Q: What does rev-vdW-DF2 give for subsurface interstitial O in stepped Ru(10-15) (the most weakly bound atom of an adsorbed layer of 14.8 O atoms/nm² (15 per cell), with the others left on the surface, most stable site 2.15 to 4.3 Å deep) (remark: this method missed its lab check on pure metals)?
A: The relative energy vs. surface O is 2.65 eV.